Simulation summary

Crystal, Space group, Case, Functional, Result
PbSi3, P-4m2, -, r2SCAN meta-GGA, elastic constant C33 115.3 GPa; elastic constant C44 54.19 GPa; Poisson's ratio (Hill average) 0.235; longitudinal speed of sound in a polycrystal 5.097 km/s; transverse speed of sound in a polycrystal 2.999 km/s; elastic Debye temperature 341.6 K
indium antimonide, Cmcm, ε_biax = -1% in the (100) plane, PET-OMat-S (machine-learned potential), "energy relative to the unstrained cell 1.711 meV/atom; mean in-plane stress, positive in tension -0.985 GPa"